When the GeS (100) (Pnma)/BaO₂ (110) (I4/mmm) interface is calculated with r2SCAN+rVV10 with HSE06 band edges, the valence band offset of GeS with respect to BaO₂ is 0.818 eV and the conduction band offset of GeS with respect to BaO₂ is -1.35 eV. When the Al₀.₈₇₅Ga₀.₁₂₅Sb–In₀.₇₅Al₀.₀₆₂₅Ga₀.₁₈₇₅As heterointerface, strained to InAs (001) is calculated with HSE06 + SOC, the conduction band offset of In₀.₇₅Al₀.₀₆₂₅Ga₀.₁₈₇₅As with respect to Al₀.₈₇₅Ga₀.₁₂₅Sb is -1.24 eV, the valence band offset of Al₀.₈₇₅Ga₀.₁₂₅Sb with respect to In₀.₇₅Al₀.₀₆₂₅Ga₀.₁₈₇₅As is 0.229 eV, the computed bandgap of Al₀.₈₇₅Ga₀.₁₂₅Sb is 1.36 eV and the computed bandgap of In₀.₇₅Al₀.₀₆₂₅Ga₀.₁₈₇₅As is 0.344 eV. When the MgAl₂O₄ (100) (Fd3̄m)/ZnAl₂O₄ (100) (Fd3̄m) interface, fit 2 is calculated with r2SCAN+rVV10 with HSE06 band edges, the valence band offset of MgAl₂O₄ with respect to ZnAl₂O₄ is -0.502 eV and the conduction band offset of MgAl₂O₄ with respect to ZnAl₂O₄ is 0.729 eV. We ran r2SCAN+rVV10 with HSE06 band edges on single-layer GaS supported on RuO₂ (110) (remark: this method failed a lab check: a barrier's change between two contacts, against spectra) and found that its n-type barrier height is 1.87 eV and its p-type barrier height is 1.41 eV. When Ag (110) (Fm3̄m)/LaInO₃ (100) (Pnma) is calculated with r2SCAN+rVV10, the shortest nearest-neighbour distance across the interface is 2.21 Å and the dipole potential step across the interface is 0.0606 eV. When Ti₂AlC (0001) (P6₃/mmc)/RuAs₂ (010) (Pnnm) is calculated with r2SCAN+rVV10, the shortest nearest-neighbour distance across the interface is 2.56 Å and the dipole potential step across the interface is -0.0852 eV. We ran r2SCAN+rVV10 with HSE06 band edges on the MgTe₂ (110) (Pa3̄)/BaTiO₃ (112̄0) (R3m) interface, fit 2 and found that its valence band offset of MgTe₂ with respect to BaTiO₃ is 2.65 eV and its conduction band offset of MgTe₂ with respect to BaTiO₃ is 0.725 eV. We ran r2SCAN+rVV10 on single-layer GeSe supported on Ti₂CCl₂ and found that its Wad (unrelaxed) is 0.271 J/m2, its interfacial separation d_int is 3.40 Å, its contact work function is 4.56 eV and its vacuum level (VL) shift due to the added sheet is 0.0862 eV.